Q: What does HSE06 give for a neutral vanadium antisite on the Ti site in TiV₂Sb in No. 131 (32-atom supercell, elemental reference states) (remark: doubtful: it includes the strain energy of another functional's geometry)?
A: The defect formation enthalpy ΔH_f is -0.13 eV.

Q: What does PBEsol give for a neutral In-on-Ga antisite (site 3 of 3) in InGa3AlN5 in R3m (40-atom cell, from the pure elements)?
A: The defect formation enthalpy ΔH_f is 1.53 eV.